Computed values

Within r2SCAN+rVV10//rev-vdW-DF2, the NO* adlayer on hexagonal MoSi2(10-11) (Si termination) (surface cell area 1.07 nm²) (remark: not checked against measurements; the surface itself rearranges; at best metastable in rev-vdW-DF2; may be too high, as it was run without spin) is found to have an average binding energy per adsorbate at 4.7 per nm², with negative meaning bound of -2.40 eV and an average binding energy per adsorbate at 6.6 per nm², with negative meaning bound of -2.15 eV.

Within r2SCAN+rVV10, the reaction PhNMe2 → C8H10N* + H* (by C-H scission; PhNMe2 = N,N-dimethylaniline) on bare Cu(111) surface (0.88 nm² supercell) is found to have a C–H separation at the saddle point for the bond that breaks of 1.90 Å, a minimum possible magnitude of the transition state's imaginary frequency of 449 cm^-1 and a ZPE correction to the transition-state energy, relative to the separated reactants of -0.18 eV.

Within ωB97M-V//r2SCAN+rVV10, the reaction Hf* + 4 Cl* + 4 HNMe2(g) → Hf vacancy + Hf(NMe2)4(g) + 4 HCl(g) at a top Hf atom (originally bonded to 4 O and 3 Cl) on chlorinated monoclinic HfO2(-111), with 9.2 Cl per nm² (1.31 nm² cell) (remark: r2SCAN+rVV10 missed its lab check on which materials etch; includes the strain of a crowded layer; may include a rearrangement of the surface) is found to have an overall energy of reaction per atom etched of 5.73 eV.

The band of the Si-I stretch of I bonded to Si (mixed with the skeletal bend at SiH2 bonded to I and O; one mode per cell) at the reacting site before the step O-SiH2I* + H2O → O-SiH2(OH)* + HI (earlier: SiH2I2 binds at O-H and loses I as HI) on hydroxylated α-cristobalite SiO2(101) (single silanols, 4.9 OH/nm²) (cell area 1.6 nm²) was studied in GGA-PBEsol, where its mean bond length ⟨r⟩ of the stretching bonds equals 2.470 Å.

the gas-phase dissociation GeMe3 → GeMe2 + CH3 was studied in B2GP-PLYP-D3(BJ)//ωB97X-D3(BJ) (remark: not checked against measurements; a structure keeps a stray imaginary mode), where its bond dissociation energy at 0 K equals 2.05 eV.

AuCd-type MoIr (r2SCAN-relaxed structure, b < a < c) was studied in GGA-PBEsol, where its Sharvin conductance per unit area through the (001) plane equals 0.895 ×10¹⁵ S/m², its Sharvin conductance per unit area through the (100) plane equals 1.11 ×10¹⁵ S/m², its Sharvin conductance per unit area through the (010) plane equals 1.13 ×10¹⁵ S/m², its Sharvin conductance per unit area through the (110) plane equals 1.17 ×10¹⁵ S/m², its Sharvin conductance per unit area through the (101) plane equals 1.06 ×10¹⁵ S/m² and its Sharvin conductance per unit area through the (011) plane equals 1.10 ×10¹⁵ S/m².

the gas-phase dissociative electron attachment e⁻ + SrCp2 → SrCp + Cp⁻ was studied in B2GP-PLYP-D3(BJ)//ωB97X-D3(BJ) (remark: not checked against measurements), where its thermochemical threshold Eth(0 K) equals 2.09 eV.

Within HSE06 on r2SCAN geometries, an H atom (of a hydroxyl; nearest O at 1.020 and 1.48 Å; its O has In at 2.14 Å (which has 6 O), In at 2.18 Å (6 O), In at 2.22 Å (6 O)) at interstitial H (charge -1; as a hydroxyl; nearest metals Zn at 2.4 Å, Zn at 2.6 Å, Ga at 2.7 Å, In at 2.8 Å and In at 2.8 Å) in amorphous indium gallium zinc oxide with an atomic ratio of In:Ga:Zn = 4:2:3 (remark: such values missed their lab check, which had only other elements; a learned potential made the glass; metals trap two of the electrons, and in HSE06 such forms are almost never as stable as charge +1) is found to have a ²H C_Q of 0.147 MHz and an EFG asymmetry parameter η of 0.05.

Within r²SCAN, a Si dangling bond (backed by three Si, a centre of the Pb family) near the interface of Si2N2O on Si(001) (0.8 Å into the Si from interface 1, total charge +1, reaction: among the atoms of Si-H + H in a bond of the channel, a step that breaks Si-H and forms Si-Si and H-H) (remark: one path at one site in one model; the same calculation in HSE06 missed its lab check) is found to have an energy change of the reaction (products minus reactants) of 0.64 eV.

orthorhombic TaPd2 intermetallic (Immm) (crystal structure from r²SCAN, cell edges a, b, c in order of increasing length) was studied in r2SCAN + Boltzmann transport with a constant mean free path (remark: not checked against measurements), where its transverse orbital magnetoresistance Δρ/ρ at Bλ = 100 T nm (averaged over three axes) equals 0.46 %, its transverse orbital magnetoresistance Δρ/ρ at Bλ = 1000 T nm (averaged over three axes) equals 17 %, its orbital magnetoresistance with field parallel to current (average of three axes, B times mean free path = 100 T nm) equals 0.41 % and its orbital magnetoresistance with field parallel to current (average of three axes, B times mean free path = 1000 T nm) equals 13 %.

Within transition-state theory on r2SCAN+rVV10, tetrakis(dimethylamido)hafnium adsorbed on a full inhibitor layer of ethanol (bound by EtOH + OH* → C2H5O* + H2O; 4.1 per nm²), less one molecule per cell, on non-crystalline TiO2 with 4.1 surface OH groups per square nanometer (1.46 nm² supercell) (remark: not checked against measurements; one patch of a glass that a learned potential made; with estimated vibrations) is found to have a kB T² d ln k_des/dT for molecular desorption at 250 °C of 1.70 eV, a lg(A/s⁻¹) for desorption of the undissociated molecule, T = 250 °C of 23.0, a log10 k_des (k_des in s⁻¹) for desorption of the intact molecule at 150 °C of 2.7, a log10 k_des (k_des in s⁻¹) for desorption of the intact molecule at 250 °C of 6.6 and a log10 k_des (k_des in s⁻¹) for desorption of the intact molecule at 350 °C of 9.2.

An O atom (bonded to 1 In and 3 Zn; 3.50 Å from the defect) at an O vacancy holding two H (charge 0; as two H on metals; the missing O was bonded to 1 In, 1 Ga and 2 Zn; nearest metals Zn at 2.0 Å, Zn at 2.0 Å, Ga at 2.5 Å, In at 2.8 Å and Zn at 3.1 Å) in amorphous indium gallium zinc oxide with an atomic ratio of In:Ga:Zn = 2:1:2 was studied in LAK on r2SCAN geometries (remark: such values missed their lab check; a learned potential made the glass; includes a lasting rearrangement of the glass), where its electric quadrupole coupling constant C_Q of the O-17 nucleus equals 1.49 MHz.

the second intermediate in the aqueous cleavage of the Ga-N bond of Ga(OH)2(H2O)-NHGa(OH)2(H2O) (a cluster model of GaN) by HF2⁻ (3 further explicit waters, etchant at 1 mol/L, a path on which the metal first binds the new group; at this point: with the bond whole and a new group other than water on the metal) was studied in ωB97M-V/SMD//B3LYP-D4, where its Ga–N(leaving group) Wiberg bond index equals 0.53, its IAO-derived charge of the gallium center equals 1.37 e and its IAO partial charge of the leaving nitrogen atom equals -0.95 e.

the gas-phase reaction MoOCl4 + SiH(OSiH3)3 → MoH(OSi(OSiH3)3)Cl4 (second reactant: a molecular model of a hydride; surface modeled: silica) was studied in transition-state theory with Eckart tunneling on PW6B95-D3(BJ)//ωB97X-D3(BJ) (remark: not checked against measurements), where its log₁₀ of the rate coefficient in cm³ molecule⁻¹ s⁻¹ at 100 °C in the high-pressure limit equals -27.7, its log₁₀ of the rate coefficient in cm³ molecule⁻¹ s⁻¹ at 200 °C in the high-pressure limit equals -25.3, its log₁₀ of the rate coefficient in cm³ molecule⁻¹ s⁻¹ at 300 °C in the high-pressure limit equals -23.7 and its log₁₀ of the rate coefficient in cm³ molecule⁻¹ s⁻¹ at 400 °C in the high-pressure limit equals -22.5.

the N_O defect in melt-quenched amorphous InGaZnO4 (quench rate: 270 K/ps) (fourfold-coordinated O site, originally 1.87 Å from Ga, 2.03 and 2.05 Å from two Zn, 2.26 Å from In) was studied in r²SCAN (remark: a learned potential made the glass; not checked against measurements, and a related check on crystals missed; a single hole may be bound too weakly; one site in one model), where its U_eff equals -0.55 eV.

A C atom (in CF; bonded to F, and to 2 Ru of the surface) of reacted CF2 (split into CF (on Ru) and F (on Al)) on bare RuAl(110) (coverage 1.00 per nm²) was studied in RPBE ΔSCF on r2SCAN+rVV10 geometries (remark: its lab check passed, but had no case like this; other products may be lower), where its C 1s core-level binding energy (CLBE, Fermi-level reference, aligned to one measured peak) equals 285.46 eV.